Calculated properties

Task: estimate the rev-vdW-DF2 result for trigonal Ca2MnI6 (P-31m, no. 162) (remark: without LO-TO splitting).
Answer: highest Γ-point phonon frequency 200 1/cm

Q: What does Stillinger-Weber (force field) give for trigonal CdHgSTe (P3m1, no. 156) (+1.5% biaxial strain in the (11-20) plane, other dimensions held) (remark: without LO-TO splitting)?
A: The highest Γ-point phonon frequency is 340 1/cm.

Task: estimate the PET-MAD-S 1.6 (machine-learned potential) result for orthorhombic Mg3RuPd2InPb2 (Amm2, no. 38) (remark: without LO-TO splitting).
Answer: highest Γ-point phonon frequency 232 1/cm

Q: What does PET-OMAD-S (machine-learned potential) give for tetragonal Y2Cu4Sb5 (I4/mmm, no. 139) (remark: without LO-TO splitting)?
A: The highest Γ-point phonon frequency is 198 1/cm.